[r²SCAN+rVV10] Cu2MgSnTe4 (I-42m, No. 121): net magnetization = 0.00 μ_B/atom
[r2SCAN] TaIr3Au2 (P-3m1, No. 164): net magnetization = 0.00 μ_B/atom
[r²SCAN+rVV10] CuSc15Ge8Se32 (C2/m, No. 12): V/N = 25.0 Å^3/atom
[HSE06+D3] HgCdGeS4 (I-4, No. 82): V/N = 22.6 Å^3/atom
[r2SCAN] GeNb2Mo4S12 (Pnnm, No. 58): calculated bandgap energy = 0.74 eV
[r²SCAN+U] SrMn4(PO4)6 (R-3, No. 148): largest local moment = 2.61 μ_B, saturation magnetization = 0.00 T, energy gain of the FM state over the most stable alternative spin configuration = -4 meV per magnetic atom
[the study of a defect (r²SCAN, against HSE06's band edges, with one trapped carrier's self-interaction removed)] Ba3Sn2Te6 (R-3c, No. 167), hydrogen interstitial (H_i): energy of formation of the defect with the Fermi energy at the gap centre, in the growth limit that favours it = 1.32 eV
[r²SCANh] K24Ir8O33 (Fmm2, No. 42): V/N = 17.5 Å^3/atom